Calculations on BeCdSe₂ (space group Pna2₁) (anion: Se) with r2SCAN+rVV10 yield a hydrolysis energy (forming H₂Se) of -1.43 eV per H₂O.